DFT results

Experimentally, Ar (Fm-3m) has a band gap of 14.15 eV (fcc). PBE0-1/3 gives fcc argon a computed E_g^dir of 11.75 eV. DSH predicts that Pb2CdZnSe4 (space group Pm, monoclinic) (at p = 1 GPa) has a computed E_g^dir of 2.642 eV.